Calculated properties

DFT-r2SCAN run on Ti3PtGa2 (P4/mmm), (1 0 0) face, terminated by half a layer of PtGa2 over 3 Ti finished: surface energy = 1.98 J m⁻²
DFT-r2SCAN run on PtS (P42/m), (1 0 1) face, terminated by Pt over 2 S finished: surface energy = 1.14 J m⁻²
DFT-r2SCAN run on 3R-AgNiO2 (R-3m), (01-12) surface, ending in O over AgNi finished: surface energy = 0.70 J m⁻²
DFT-r2SCAN run on zircon ScVO4, (1 0 0) face, terminated by O over ScVO2 finished: surface energy = 0.60 J m⁻²
DFT-r2SCAN run on Gd2OSe2 (Pnma), (100) surface, ending in Se over Gd finished: surface energy = 0.47 J m⁻²
DFT-r2SCAN run on ZnSiAsP (I212121), (0 0 1) face, terminated by half a layer of As over ZnSi finished: surface energy = 1.05 J m⁻²
DFT-r2SCAN run on zircon-type LuVO4 (I41/amd), (1 1 0) face, terminated by 2 O over LuV finished: surface energy = 0.96 J m⁻²
DFT-r2SCAN run on SrIrP (P213), (100) surface, ending in Ir over Sr finished: surface energy = 1.36 J m⁻²
DFT-r2SCAN run on Sr2PbO4 (Pbam), (010) surface, ending in O over Sr finished: surface energy = 1.22 J m⁻²
DFT-r2SCAN run on Ag3SbF12 (P-1), (1 -1 0) face, terminated by F over F and F finished: surface energy = 0.24 J m⁻²
DFT-r2SCAN run on LiRhIn2 (Fm-3m), (111) surface, ending in half a plane of Li over In finished: surface energy = 0.91 J m⁻²
DFT-r2SCAN run on Sr3LaRhO6 (R-3c), (01-12) surface, ending in half a plane of SrLa over O (remark: The ionisation energy lies outside the usual range, so it may be wrong) finished: surface energy = 1.43 J m⁻²
r2SCAN+rVV10 run on LiEuSb (Pnma), (1 0 0) face, terminated by half a layer of Eu over Li, Sb, Sb, Li, 2 Eu and Li finished: surface energy = 0.89 J m⁻²
DFT-r2SCAN run on Cu9O2(PO4)4(OH)2 (P-1), (0 1 0) face, terminated by O over CuO finished: surface energy = 0.41 J m⁻²
DFT-r2SCAN run on cubic Laves phase SrIr2, (1 1 1) face, terminated by half a layer of Ir over Sr finished: surface energy = 1.27 J m⁻²
r2SCAN+rVV10 run on Pd(NO3)2 (P21/c), (1 0 -1) face, terminated by half a layer of O over N, O, half a layer of O, half a layer of O, Pd, N, O, half a layer of O and 2 O finished: surface energy = 0.35 J m⁻²
DFT-r2SCAN run on AgZnPO4 (P21/c), (0 2 1) face, terminated by ZnO over AgO2 finished: surface energy = 0.56 J m⁻²
DFT-r2SCAN run on Pb3O(OH)2I2 (C2/m), (0 0 1) face, terminated by I over Pb finished: surface energy = 0.14 J m⁻²
DFT-r2SCAN run on RbNdW2O8 (C2/c), (0 0 1) face, terminated by O over O and O finished: surface energy = 0.67 J m⁻²
r2SCAN+rVV10 run on Zn2P2Se6 (R-3), (0001) face, terminated by 3 Se over P finished: surface energy = 0.15 J m⁻²
DFT-r2SCAN run on GaNbO4 (C2/m), (0 1 0) face, terminated by GaNbO4 over GaNbO4 finished: surface energy = 0.97 J m⁻²
DFT-r2SCAN run on Ba3Tb2O5Cl2 (I4/mmm), (0 0 1) face, terminated by Cl over Ba finished: surface energy = 0.18 J m⁻²
DFT-r2SCAN run on Zr8CN2 (C2/m), (100) surface, ending in Zr over Zr3N finished: surface energy = 1.68 J m⁻²
r2SCAN+rVV10 run on SrBi2O4 (C2/m), (201) surface, ending in Bi over O finished: surface energy = 0.43 J m⁻²
DFT-r2SCAN run on V2MnRu (P4/mmm), (102) surface, ending in V2MnRu over V2MnRu finished: surface energy = 2.43 J m⁻²
r2SCAN+rVV10 run on V2P4S13 (P-1), (001) surface, ending in P over S and 2 S finished: surface energy = 0.40 J m⁻²
DFT-r2SCAN run on K2(OH)Br (P21/m), (012) surface, ending in KHBr over O finished: surface energy = 0.19 J m⁻²
r2SCAN+U run on NiTi2O5 (Cmcm), (1 1 0) face, terminated by 2 O over O finished: surface energy = 0.85 J m⁻²
DFT-r2SCAN run on hexagonal Sc3In, (10-10) face, terminated by ScIn over 2 Sc finished: surface energy = 1.27 J m⁻²
r2SCAN+U run on Sr4ScMoO8 (P2/m), (0 0 1) face, terminated by 2 O over 2 Sr finished: surface energy = 0.79 J m⁻²
DFT-r2SCAN run on CrCoSi (Pnma), (1 0 0) face, terminated by Cr over Co finished: surface energy = 2.62 J m⁻²
DFT-r2SCAN run on LaSb3O9 (Cmcm), (1 1 0) face, terminated by half a layer of O over half a layer of Sb, half a layer of O and 2 O finished: surface energy = 1.41 J m⁻²